kesterite Cu2CdGeS4 (I-4) / r2SCAN+rVV10 / net spin moment: 0.00 μB/atom
CoFeSb (331) surface (F-43m, no. 216) / r²SCAN / E_surf: 1.44 J m⁻²
MoO28Si8Y7 (P1, no. 1) / HSEsol (remark: the magnetic order is undecided) / net spin moment: 0.07 μB/atom
Co8O24Y7 (Cm, no. 8) / HSE / calculated bandgap energy: 2.24 eV
Al3MnSc2 (P6_3/mmc, no. 194) / r²SCAN / net spin moment: 0.56 μB/atom
C9CsGa6O6Ti18 (P-31m, no. 162) / r²SCAN / net spin moment: 0.00 μB/atom
Bi3C4CsKSe (Pm, no. 6) / r2SCAN+rVV10 / elastic shear modulus: 21 GPa / Young's modulus: 53 GPa
LiNb6O12 (P-1, no. 2) / HSE / calculated bandgap energy: 0.00 eV